Compound, Symmetry, Case, Method, Result
La6SiSe3S2, C2/m, "(11-2) surface, ending in La6SiSe3S2 over La6SiSe3S2", r2SCAN+rVV10, mean in-plane tensile surface stress 1.0 N/m
ordered BaSe₀.₂₅S₀.₇₅, Cmmm, "N_{S} center, site 2d at 0 0 0.5", r2SCAN+rVV10 with HSE06 band edges, unpaired electron number in the q = +2 state 1; unpaired electron number in the q = +1 state 0.00; unpaired electron number in the q = 0 state 1; unpaired electron number in the q = -1 state 0.00
MgSiAsP, Cc, "Fe on Mg's site, in the growth that favours it most", r2SCAN with HSE06 band edges, ΔEf(q = +2) with the Fermi energy at the VBM 1.22 eV; ΔEf(q = +1) with the Fermi energy at the VBM 0.71 eV; ΔEf(q = 0) with the Fermi energy at the VBM 1.12 eV; ΔEf(q = -1) with the Fermi energy at the VBM 2.77 eV
Ag2ZnF5, Cc, "(100) surface, ending in half a plane of F over Ag, from the bulk band edges", HSE06, ionisation energy 7.93 eV